First-principles data

AgI6Li2Sc in R3 / r2SCAN+rVV10 / nearest-neighbour bond length d(Sc–I) 2.89 Å / nearest-neighbour bond length d(Li–I) 2.96 Å / nearest-neighbour bond length d(Ag–I) 2.98 Å
ZrPd3Au4 in Immm / r²SCAN / nearest-neighbour bond length d(Zr–Pd) 2.80 Å / nearest-neighbour bond length d(Pd–Au) 2.83 Å / d_NN(Au–Au) 2.84 Å